Crystal; Case; Method; Remark; Oxygen 1s core-level binding energy minus its mean value in the film without defects [eV]
amorphous InGaZnO4 of low density (5.53 g/cm³); "O atom (neighbours Ga at 1.82 Å (which has 4 O), Zn at 1.98 Å (5 O), In at 2.14 Å (4 O); 2.4 Å from the defect) at an O vacancy (charge 0; the missing O was bonded to 1 In and 2 Ga; nearest metals Ga at 1.6 Å, In at 1.7 Å, Ga at 2.5 Å, Zn at 3.0 Å and Ga at 3.5 Å)"; LAK ΔSCF on r²SCAN geometries; "not checked against measurements; a learned potential made the glass"; -0.04